With PBEsol, we obtain for an adsorbed Ru atom on Al-terminated RuAl(100) (CsCl type) (most stable termination, unreconstructed) (remark: the same calculation in r2SCAN missed its lab check on pure metals' adatoms; uses lower magnetic states in which it wasn't relaxed) a diffusion barrier E_m of 1.52 eV and an activation energy Q for diffusion, formation plus migration, at exact stoichiometry and 300 °C of 3.36 eV.